## 3-layer stack of H-MoTe2 in AbA BcB CaC stacking, site letters run upward, cations lowercase and anions uppercase, doped between two symmetric gate electrodes, Fermi statistics at 300 K, nuclei fixed
DFT-LDA results
remark: not checked against measurements
share of the carriers on layer 1 from the bottom with 3×10¹³ holes per cm²: 0.17
share of the carriers on layer 2 from the bottom with 3×10¹³ holes per cm²: 0.43
share of the carriers on layer 3 from the bottom with 3×10¹³ holes per cm²: 0.40
share of the carriers on layer 1 from the bottom with 1×10¹³ holes per cm²: 0.11
share of the carriers on layer 2 from the bottom with 1×10¹³ holes per cm²: 0.46
share of the carriers on layer 3 from the bottom with 1×10¹³ holes per cm²: 0.43

## 4-layer MoSe2 with AbA BcB AbA BcB stacking, site letters run upward, cations lowercase and anions uppercase, doped between two symmetric gate electrodes, Fermi statistics at 300 K, nuclei fixed
r2SCAN+rVV10 results
remark: not checked against measurements
share of the carriers on layer 1 from the bottom with 3×10¹³ holes per cm²: 0.18
share of the carriers on layer 2 from the bottom with 3×10¹³ holes per cm²: 0.33
share of the carriers on layer 3 from the bottom with 3×10¹³ holes per cm²: 0.29
share of the carriers on layer 4 from the bottom with 3×10¹³ holes per cm²: 0.20
share of the carriers on layer 1 from the bottom with 1×10¹³ holes per cm²: 0.12
share of the carriers on layer 2 from the bottom with 1×10¹³ holes per cm²: 0.40

## 3-layer stack of InSe in AbbA CaaC AbbA stacking, site letters run upward, cations lowercase and anions uppercase, doped between two symmetric gate electrodes, Fermi statistics at 300 K, nuclei fixed
r2SCAN+rVV10 results
remark: not checked against measurements
share of the carriers on layer 1 from the bottom with 3×10¹³ holes per cm²: 0.28
share of the carriers on layer 2 from the bottom with 3×10¹³ holes per cm²: 0.43
share of the carriers on layer 3 from the bottom with 3×10¹³ holes per cm²: 0.28
share of the carriers on layer 1 from the bottom with 1×10¹³ holes per cm²: 0.26
share of the carriers on layer 2 from the bottom with 1×10¹³ holes per cm²: 0.47
share of the carriers on layer 3 from the bottom with 1×10¹³ holes per cm²: 0.26

## Bernal-stacked bilayer BN in the parallel Ab Bc configuration, site letters run upward, cations lowercase and anions uppercase, doped between two symmetric gate electrodes, Fermi statistics at 300 K, nuclei fixed
r2SCAN+rVV10 results
remark: not checked against measurements
share of the carriers on layer 1 from the bottom with 3×10¹³ holes per cm²: 0.64
share of the carriers on layer 2 from the bottom with 3×10¹³ holes per cm²: 0.36
share of the carriers on layer 1 from the bottom with 1×10¹³ holes per cm²: 0.76
share of the carriers on layer 2 from the bottom with 1×10¹³ holes per cm²: 0.24
share of the carriers on layer 1 from the bottom with 0.3×10¹³ holes per cm²: 0.85
share of the carriers on layer 2 from the bottom with 0.3×10¹³ holes per cm²: 0.15

## AbC AcB-stacked antiparallel bilayer HfS2, site letters run upward, cations lowercase and anions uppercase, doped between two symmetric gate electrodes, Fermi statistics at 300 K, nuclei fixed
r2SCAN+rVV10 results
remark: not checked against measurements
share of the carriers on layer 1 from the bottom with 3×10¹³ holes per cm²: 0.53
share of the carriers on layer 2 from the bottom with 3×10¹³ holes per cm²: 0.47
share of the carriers on layer 1 from the bottom with 1×10¹³ holes per cm²: 0.56
share of the carriers on layer 2 from the bottom with 1×10¹³ holes per cm²: 0.44
share of the carriers on layer 1 from the bottom with 0.3×10¹³ holes per cm²: 0.61
share of the carriers on layer 2 from the bottom with 0.3×10¹³ holes per cm²: 0.39

## an antiparallel bilayer of ZrSe2 in AbC AcB stacking, sites lettered from the bottom, anions in capitals, doped by two symmetric gates, carriers at 300 K, atoms held fixed
rev-vdW-DF2 with spin-orbit coupling results
remark: not checked against measurements
share of the carriers on layer 1 from the bottom with 3×10¹³ holes per cm²: 0.57
share of the carriers on layer 2 from the bottom with 3×10¹³ holes per cm²: 0.43
share of the carriers on layer 1 from the bottom with 1×10¹³ holes per cm²: 0.65
share of the carriers on layer 2 from the bottom with 1×10¹³ holes per cm²: 0.35
share of the carriers on layer 1 from the bottom with 0.3×10¹³ holes per cm²: 0.73
share of the carriers on layer 2 from the bottom with 0.3×10¹³ holes per cm²: 0.27

## 3-layer WSe2 slab with the stacking sequence AbA BcB CaC, site letters run upward, cations lowercase and anions uppercase, doped between two symmetric gate electrodes, Fermi statistics at 300 K, nuclei fixed
rev-vdW-DF2 with spin-orbit coupling results
remark: not checked against measurements
share of the carriers on layer 1 from the bottom with 3×10¹³ holes per cm²: 0.28
share of the carriers on layer 2 from the bottom with 3×10¹³ holes per cm²: 0.26
share of the carriers on layer 3 from the bottom with 3×10¹³ holes per cm²: 0.46
share of the carriers on layer 1 from the bottom with 1×10¹³ holes per cm²: 0.16
share of the carriers on layer 2 from the bottom with 1×10¹³ holes per cm²: 0.31
share of the carriers on layer 3 from the bottom with 1×10¹³ holes per cm²: 0.53

## R-type (parallel) bilayer GaS with the stacking sequence AbbA BccB, site letters run upward, cations lowercase and anions uppercase, doped between two symmetric gate electrodes, Fermi statistics at 300 K, nuclei fixed
rev-vdW-DF2 results
remark: not checked against measurements
share of the carriers on layer 1 from the bottom with 3×10¹³ holes per cm²: 0.49
share of the carriers on layer 2 from the bottom with 3×10¹³ holes per cm²: 0.51
share of the carriers on layer 1 from the bottom with 1×10¹³ holes per cm²: 0.49
share of the carriers on layer 2 from the bottom with 1×10¹³ holes per cm²: 0.51
share of the carriers on layer 1 from the bottom with 0.3×10¹³ holes per cm²: 0.49
share of the carriers on layer 2 from the bottom with 0.3×10¹³ holes per cm²: 0.51

## vertical heterojunction of single-layer MoSe2 over single-layer WSe2 in parallel AbA BcB stacking, site order bottom to top, uppercase = anion, coherently strained layers, symmetric double-gate doping, Tel = 300 K, fixed ions
r2SCAN+rVV10 results
remark: not checked against measurements
share of the carriers on layer 1 from the bottom with 3×10¹³ holes per cm²: 0.55
share of the carriers on layer 2 from the bottom with 3×10¹³ holes per cm²: 0.45
share of the carriers on layer 1 from the bottom with 1×10¹³ holes per cm²: 0.56
share of the carriers on layer 2 from the bottom with 1×10¹³ holes per cm²: 0.44
share of the carriers on layer 1 from the bottom with 0.3×10¹³ holes per cm²: 0.56
share of the carriers on layer 2 from the bottom with 0.3×10¹³ holes per cm²: 0.44

## a parallel bilayer of WSi2N4 in AbBcBbA BcCaCcB stacking, sites lettered from the bottom, anions in capitals, doped by two symmetric gates, carriers at 300 K, atoms held fixed
rev-vdW-DF2 with spin-orbit coupling results
remark: not checked against measurements
share of the carriers on layer 1 from the bottom with 3×10¹³ holes per cm²: 0.60
share of the carriers on layer 2 from the bottom with 3×10¹³ holes per cm²: 0.40
share of the carriers on layer 1 from the bottom with 1×10¹³ holes per cm²: 0.74
share of the carriers on layer 2 from the bottom with 1×10¹³ holes per cm²: 0.26
share of the carriers on layer 1 from the bottom with 0.3×10¹³ holes per cm²: 0.87
share of the carriers on layer 2 from the bottom with 0.3×10¹³ holes per cm²: 0.13

## bilayer α-In2Se3 with oppositely polarized layers (tetrahedral sides outward) in AbBcA BaCcB registry, site letters run upward, cations lowercase and anions uppercase, doped between two symmetric gate electrodes, Fermi statistics at 300 K, nuclei fixed
r2SCAN+rVV10 results
remark: not checked against measurements
share of the carriers on layer 1 from the bottom with 3×10¹³ holes per cm²: 0.52
share of the carriers on layer 2 from the bottom with 3×10¹³ holes per cm²: 0.48
share of the carriers on layer 1 from the bottom with 1×10¹³ holes per cm²: 0.53
share of the carriers on layer 2 from the bottom with 1×10¹³ holes per cm²: 0.47
share of the carriers on layer 1 from the bottom with 0.3×10¹³ holes per cm²: 0.54
share of the carriers on layer 2 from the bottom with 0.3×10¹³ holes per cm²: 0.46

## AbBcBbA BcCaCcB-stacked bilayer MoSi2N4 with parallel layer orientation, site letters run upward, cations lowercase and anions uppercase, doped between two symmetric gate electrodes, Fermi statistics at 300 K, nuclei fixed
r2SCAN+rVV10 results
remark: not checked against measurements
share of the carriers on layer 1 from the bottom with 3×10¹³ holes per cm²: 0.59
share of the carriers on layer 2 from the bottom with 3×10¹³ holes per cm²: 0.41
share of the carriers on layer 1 from the bottom with 1×10¹³ holes per cm²: 0.72
share of the carriers on layer 2 from the bottom with 1×10¹³ holes per cm²: 0.28
share of the carriers on layer 1 from the bottom with 0.3×10¹³ holes per cm²: 0.86
share of the carriers on layer 2 from the bottom with 0.3×10¹³ holes per cm²: 0.14

## WSSe/WSSe bilayer (AbA BcB, bottom layer S-W-Se, top layer Se-W-S, both read upward), site letters run upward, cations lowercase and anions uppercase, doped between two symmetric gate electrodes, Fermi statistics at 300 K, nuclei fixed
DFT-LDA results
remark: not checked against measurements
share of the carriers on layer 1 from the bottom with 3×10¹³ holes per cm²: 0.46
share of the carriers on layer 2 from the bottom with 3×10¹³ holes per cm²: 0.54
share of the carriers on layer 1 from the bottom with 1×10¹³ holes per cm²: 0.45
share of the carriers on layer 2 from the bottom with 1×10¹³ holes per cm²: 0.55
share of the carriers on layer 1 from the bottom with 0.3×10¹³ holes per cm²: 0.45
share of the carriers on layer 2 from the bottom with 0.3×10¹³ holes per cm²: 0.55